DFT results

## Ti2S [Pnnm]
r²SCAN results
K_0: 157 GPa